Calculated properties

r2SCAN shifted to the HSE06 gap run on Ba3(BO3)As (#194) finished: theoretical onset energy in excess of the band gap Eg = 0.33 eV, photon energy at which the direct absorption coefficient reaches 10 μm⁻¹ = 2.95 eV, linear absorption coefficient (direct transitions, 589 nm) = 0.00 per μm, theoretical maximum power conversion efficiency of a 0.5 μm thick solar cell from direct absorption = 9.9 %
r2SCAN+rVV10 shifted to the HSE06 gap run on C16H14F6N4O6S2Te2 (#2) finished: theoretical onset energy in excess of the band gap Eg = 0.08 eV, photon energy at which the direct absorption coefficient reaches 10 μm⁻¹ = 2.17 eV, theoretical maximum power conversion efficiency of a 0.5 μm thick solar cell from direct absorption = 19.9 %
r2SCAN+U+rVV10 shifted to the HSE06 gap run on Tl3In3VBr8 (#166) finished: theoretical onset energy in excess of the band gap Eg = 0.48 eV, photon energy at which the direct absorption coefficient reaches 10 μm⁻¹ = 3.30 eV, linear absorption coefficient (direct transitions, 589 nm) = 0.13 per μm, theoretical maximum power conversion efficiency of a 0.5 μm thick solar cell from direct absorption = 13.6 %
r2SCAN shifted to the HSE06 gap run on Na3MnNp2N6 (#12) finished: theoretical onset energy in excess of the band gap Eg = 0.44 eV, photon energy at which the direct absorption coefficient reaches 10 μm⁻¹ = 2.76 eV, linear absorption coefficient (direct transitions, 589 nm) = 0.045 per μm, theoretical maximum power conversion efficiency of a 0.5 μm thick solar cell from direct absorption = 12.6 %
r2SCAN+rVV10 shifted to the HSE06 gap run on ZrSnSe4 (#44) finished: theoretical onset energy in excess of the band gap Eg = 0.55 eV, photon energy at which the direct absorption coefficient reaches 10 μm⁻¹ = 2.00 eV, linear absorption coefficient (direct transitions, 589 nm) = 12 per μm, theoretical maximum power conversion efficiency of a 0.5 μm thick solar cell from direct absorption = 17.9 %
r2SCAN shifted to the HSE06 gap run on AgF3 (#178) finished: theoretical onset energy in excess of the band gap Eg = 0.24 eV, photon energy at which the direct absorption coefficient reaches 10 μm⁻¹ = 2.35 eV, linear absorption coefficient (direct transitions, 589 nm) = 0.00 per μm, theoretical maximum power conversion efficiency of a 0.5 μm thick solar cell from direct absorption = 14.6 %
r2SCAN+rVV10 shifted to the HSE06 gap run on Ag4BrCl2F (#31) finished: theoretical onset energy in excess of the band gap Eg = 1.35 eV, photon energy at which the direct absorption coefficient reaches 10 μm⁻¹ = 3.94 eV, linear absorption coefficient (direct transitions, 589 nm) = 0.00 per μm, theoretical maximum power conversion efficiency of a 0.5 μm thick solar cell from direct absorption = 1.2 %
r2SCAN+rVV10 shifted to the HSE06 gap run on SrSeS2 (#15) finished: theoretical onset energy in excess of the band gap Eg = 0.13 eV, photon energy at which the direct absorption coefficient reaches 10 μm⁻¹ = 2.30 eV, linear absorption coefficient (direct transitions, 589 nm) = 6.8 per μm, theoretical maximum power conversion efficiency of a 0.5 μm thick solar cell from direct absorption = 25.3 %
r2SCAN+rVV10 shifted to the HSE06 gap run on VSbSe4 (#12) finished: theoretical onset energy in excess of the band gap Eg = 0.07 eV, photon energy at which the direct absorption coefficient reaches 10 μm⁻¹ = 0.80 eV, linear absorption coefficient (direct transitions, 589 nm) = 32 per μm, theoretical maximum power conversion efficiency of a 0.5 μm thick solar cell from direct absorption = 17.6 %
r2SCAN shifted to the HSE06 gap with spin–orbit coupling run on K2UO2Se2 (#12) finished: theoretical onset energy in excess of the band gap Eg = 0.08 eV, photon energy at which the direct absorption coefficient reaches 10 μm⁻¹ = 2.31 eV, linear absorption coefficient (direct transitions, 589 nm) = 3.0 per μm, theoretical maximum power conversion efficiency of a 0.5 μm thick solar cell from direct absorption = 20.9 %
r2SCAN+rVV10 shifted to the HSE06 gap run on Rb4Te2S5 (#8) finished: theoretical onset energy in excess of the band gap Eg = 0.20 eV, photon energy at which the direct absorption coefficient reaches 10 μm⁻¹ = 3.52 eV, linear absorption coefficient (direct transitions, 589 nm) = 0.00 per μm, theoretical maximum power conversion efficiency of a 0.5 μm thick solar cell from direct absorption = 11.6 %
r2SCAN+rVV10 shifted to the HSE06 gap run on NaTl2NbSe4 (I-4) finished: theoretical onset energy in excess of the band gap Eg = 0.07 eV, photon energy at which the direct absorption coefficient reaches 10 μm⁻¹ = 2.60 eV, linear absorption coefficient (direct transitions, 589 nm) = 0.00 per μm, theoretical maximum power conversion efficiency of a 0.5 μm thick solar cell from direct absorption = 11.9 %
r2SCAN+U shifted to the HSE06 gap run on MgFeSn2O6 (#1) finished: theoretical onset energy in excess of the band gap Eg = 1.85 eV, photon energy at which the direct absorption coefficient reaches 10 μm⁻¹ = 4.57 eV, linear absorption coefficient (direct transitions, 589 nm) = 0.16 per μm, theoretical maximum power conversion efficiency of a 0.5 μm thick solar cell from direct absorption = 5.2 %
r2SCAN+U shifted to the HSE06 gap run on TiBO3 (#15) finished: theoretical onset energy in excess of the band gap Eg = 0.30 eV, photon energy at which the direct absorption coefficient reaches 10 μm⁻¹ = 3.26 eV, linear absorption coefficient (direct transitions, 589 nm) = 0.00 per μm, theoretical maximum power conversion efficiency of a 0.5 μm thick solar cell from direct absorption = 5.5 %
r2SCAN shifted to the HSE06 gap run on Hg3O(AsO4) (#14) finished: theoretical onset energy in excess of the band gap Eg = 0.11 eV, photon energy at which the direct absorption coefficient reaches 10 μm⁻¹ = 2.94 eV, linear absorption coefficient (direct transitions, 589 nm) = 0.00 per μm, theoretical maximum power conversion efficiency of a 0.5 μm thick solar cell from direct absorption = 7.8 %
r2SCAN+rVV10 shifted to the HSE06 gap run on K3PaSe8 (#121) finished: theoretical onset energy in excess of the band gap Eg = 0.12 eV, photon energy at which the direct absorption coefficient reaches 10 μm⁻¹ = 2.38 eV, linear absorption coefficient (direct transitions, 589 nm) = 0.00 per μm, theoretical maximum power conversion efficiency of a 0.5 μm thick solar cell from direct absorption = 17.2 %
r2SCAN shifted to the HSE06 gap run on Na2PuO4 (#55) finished: theoretical onset energy in excess of the band gap Eg = 0.00 eV, photon energy at which the direct absorption coefficient reaches 10 μm⁻¹ = 2.54 eV, linear absorption coefficient (direct transitions, 589 nm) = 0.00 per μm, theoretical maximum power conversion efficiency of a 0.5 μm thick solar cell from direct absorption = 11.3 %
r2SCAN+rVV10 shifted to the HSE06 gap run on LiTlNpSe3 (#63) finished: theoretical onset energy in excess of the band gap Eg = 0.59 eV, photon energy at which the direct absorption coefficient reaches 10 μm⁻¹ = 2.65 eV, linear absorption coefficient (direct transitions, 589 nm) = 1.3 per μm, theoretical maximum power conversion efficiency of a 0.5 μm thick solar cell from direct absorption = 14.2 %
r2SCAN+rVV10 shifted to the HSE06 gap run on CsAg2PS4 (I222) finished: theoretical onset energy in excess of the band gap Eg = 1.03 eV, photon energy at which the direct absorption coefficient reaches 10 μm⁻¹ = 3.97 eV, linear absorption coefficient (direct transitions, 589 nm) = 0.00 per μm, theoretical maximum power conversion efficiency of a 0.5 μm thick solar cell from direct absorption = 2.7 %
r2SCAN shifted to the HSE06 gap run on Sr2RhIrO8 (#2) finished: theoretical onset energy in excess of the band gap Eg = 0.16 eV, photon energy at which the direct absorption coefficient reaches 10 μm⁻¹ = 1.46 eV, linear absorption coefficient (direct transitions, 589 nm) = 10 per μm, theoretical maximum power conversion efficiency of a 0.5 μm thick solar cell from direct absorption = 27.2 %
r2SCAN+rVV10 shifted to the HSE06 gap run on Rb2AgAu3I8 (#15) finished: theoretical onset energy in excess of the band gap Eg = 0.00 eV, photon energy at which the direct absorption coefficient reaches 10 μm⁻¹ = 1.29 eV, linear absorption coefficient (direct transitions, 589 nm) = 30 per μm, theoretical maximum power conversion efficiency of a 0.5 μm thick solar cell from direct absorption = 33.3 %
r2SCAN+U+rVV10 shifted to the HSE06 gap run on CoTcO4Br (#2) finished: theoretical onset energy in excess of the band gap Eg = 0.03 eV, photon energy at which the direct absorption coefficient reaches 10 μm⁻¹ = 2.39 eV, linear absorption coefficient (direct transitions, 589 nm) = 0.00 per μm, theoretical maximum power conversion efficiency of a 0.5 μm thick solar cell from direct absorption = 18.2 %
r2SCAN shifted to the HSE06 gap run on Mg2ScNbN4 (#10) finished: theoretical onset energy in excess of the band gap Eg = 0.54 eV, photon energy at which the direct absorption coefficient reaches 10 μm⁻¹ = 2.71 eV, linear absorption coefficient (direct transitions, 589 nm) = 1.5 per μm, theoretical maximum power conversion efficiency of a 0.5 μm thick solar cell from direct absorption = 21.1 %
r2SCAN shifted to the HSE06 gap run on Y3(BO3)S3 (P-1) finished: theoretical onset energy in excess of the band gap Eg = 0.55 eV, photon energy at which the direct absorption coefficient reaches 10 μm⁻¹ = 4.28 eV, linear absorption coefficient (direct transitions, 589 nm) = 0.00 per μm, theoretical maximum power conversion efficiency of a 0.5 μm thick solar cell from direct absorption = 4.6 %